DFT results

With HSE06 hybrid DFT, we obtain for In incorporated on the Hf sublattice in monoclinic HfO2 [P21/c] (net spin 1 μB at charge 0 and 0 μB at charge -1) (remark: the same atoms are lower as another defect; the host also self-traps holes; from an extrapolated curve; such barriers missed their lab check, and real ones can be far lower) a classical capture barrier from the configuration-coordinate curves (hole capture at charge -1) of 0.07 eV and a Marcus capture barrier (hole capture at charge -1) of 0.10 eV.